Computed values

Calculations on Mg migration by the vacancy mechanism in Re [P63/mmc] (on Re's site, paired with a vacancy of Re) with r²SCAN yield a Q_Bader(Mg), lowest-energy state of 1.57 e, a magnetic moment of Mg in the lowest-energy state of 0 μ_B, a relaxation volume in the lowest-energy state of -2.9 Å3 and a d_min(Mg-Re) in the lowest-energy configuration of 2.73 Å.